Formula	Symmetry	System	Functional	Result
tetragonal GaIn6BN8	P-42m	-	MACE-MPA-0 (machine-learned potential)	ΔHf -0.03 eV per atom
trigonal CrNb3Ti2N6	P3m1	under uniaxial strain of +1% in the [11-20] direction	PET-OMat-S (machine-learned potential)	elastic strain energy 0.845 meV atom⁻¹; tension-positive uniaxial stress 2.625 GPa
orthorhombic MnCu3Cs2O4	Ibam	-	PBE+U	lattice parameter along the a axis 5.388 Å; cell parameter along the b axis 10.75 Å; c-axis length 12.06 Å
cubic HgRbCl3	Pm-3m	-	TPSS	electronic density of states near the Fermi level (within about 0.2 eV) 0.060 states/eV per atom